Computed values

Within r2SCAN, Y₃Si₂ in No. 186 is found to have a magnetic moment of 0.0 μ_B/atom. Within r2SCAN, Ti₆C₂N₃ in No. 12 is found to have a computed VBM–CBM gap of 0.0 eV. Within r2SCAN, Ti5CuAl4 in P4/m is found to have a mean formation energy of a set of vacancies of 1.98 eV. Within r2SCAN+rVV10, InHg₂LiS₄ in No. 31 is found to have a formation energy per atom of -0.7 eV per atom. Within HSE06, MgLi₄N₂ in No. 186 is found to have a computed VBM–CBM gap of 3.5 eV. Ta₂CuLiS₄ in No. 11 was studied in r2SCAN, where its magnetic moment equals 0.0 μ_B/atom. Ba2CaTe3 in P-3m1 was studied in r2SCAN+rVV10, where its crystal density equals 4.92 g cm⁻³, its energy relative to competing phases equals 24 meV per atom and its cohesive energy per atom equals 4.39 eV per atom. Within r2SCAN+rVV10, the W₅Na₄S₂₀(001) surface in No. 1 is found to have a surface energy of 0.1 J/m^2.